## NaCuMoN2 (space group P-4m2)
PBE+D2 results
theoretical band gap Eg: 0.0 eV

## FeVSi2 (space group P2_1), (100) facet, 4.6 Å slab
PBEsol results
remark: doubtful
theoretical band gap Eg: 0.0 eV